Simulation summary

DFT (r2SCAN) gives the recoil ejection of AlO from the surface of initially bare Al(111), then modified (added O: 7.3 per nm²) (kick along the outward normal to the group AlO as a whole with ligands that it shared with its neighbours, which has 8 Al-Al, 1 Al-O and 2 O-Al bonds to the surface and whose Al lies 0.70 Å below the highest atom, 0.83 nm² cell at 0 K) (remark: this method missed its lab check on differences between elements' cohesive energies) an energy required to fully detach neutral AlO without re-optimisation of either fragment of 8.11 eV.

PBEsol on r2SCAN geometries gives the recoil ejection of NH3 from the surface of reconstructed NH$_{2}$- and NH-terminated amorphous Si$_{3}$N$_{4}$ surface with 3.4 HCl/nm² added (whole NH$_{3}$ group kicked along the outward surface normal, 1 N–Si bond to the surface, group's N atom 2.00 Å below the topmost atom, 1.16 nm² cell, 0 K) (remark: not checked against measurements; a learned potential made the glass) an energy required to fully detach neutral NH$_{3}$ without re-optimisation of either fragment of 3.62 eV.

RPBE on r2SCAN geometries gives the recoil ejection of I from the surface of I-modified H-Si(111) (originally one H on each top Si, 0.9 I/nm² in place of H) (I recoil perpendicular to and away from the surface, outermost site, 1 I–Si surface bond, cell area 1.15 nm², 0 K) (remark: the same calculation in r2SCAN missed its lab check on differences between elements' cohesive energies) an energy to remove a neutral I atom to infinity without relaxation of 2.78 eV.

DFT (r2SCAN) predicts that the recoil ejection of HfCl from the surface of amorphous HfO2 with 6.7 OH per nm², then modified (added HCl: 0.8 per nm²) (HfCl recoiling as a unit along the outward normal, bound to the surface by 6 Hf–O bonds, its Hf initially 3.26 Å below the uppermost atom, 1.19 nm² supercell at 0 K) (remark: not checked against measurements; a learned potential made the glass) has an energy required to fully detach neutral HfCl without re-optimisation of either fragment of 21.04 eV.

DFT (r2SCAN) gives the recoil ejection of CuCl from the surface of Cl/Cu(100) at a coverage of 1.0 atoms/nm² (kick along the outward normal to the group CuCl as a whole with ligands that it shared with its neighbours, which has 8 Cu-Cu and 3 Cl-Cu bonds to the surface and whose Cu lies 1.67 Å below the highest atom, 1.01 nm² cell at 0 K) (remark: this method missed its lab check on differences between elements' cohesive energies) an energy required to fully detach neutral CuCl without re-optimisation of either fragment of 5.11 eV.

DFT (r2SCAN) gives the recoil ejection of Cl from the surface of clean Ge(100)-p(2×2) buckled-dimer surface after addition of 3.1 Cl atoms per nm² (Cl recoil perpendicular to and away from the surface, outermost site, 1 Cl–Ge surface bond, cell area 1.28 nm², 0 K) (remark: this method missed its lab check on differences between elements' cohesive energies) an energy to remove a neutral Cl atom to infinity without relaxation of 3.57 eV.

RPBE on r2SCAN geometries predicts that the recoil ejection of OH from the surface of amorphous SiO2 with 2.1 OSiMe3 and 2.1 OH per nm² (kick along the outward normal to the group OH as a whole, which has 1 O-Si bond to the surface and whose O lies 4.09 Å below the highest atom, 1.45 nm² cell at 0 K) (remark: not checked against measurements; a learned potential made the glass) has an energy required to fully detach neutral OH without re-optimisation of either fragment of 5.63 eV.

PBEsol on r2SCAN geometries predicts that the recoil ejection of N from the surface of initially bare Mo(100), then modified (added N: 2.5 per nm²) (kick along the outward normal to the N atom, which has 5 N-Mo bonds to the surface and is outermost, 0.79 nm² cell at 0 K) (remark: the same calculation in r2SCAN missed its lab check on differences between elements' cohesive energies) has an energy to remove a neutral N atom to infinity without relaxation of 8.41 eV.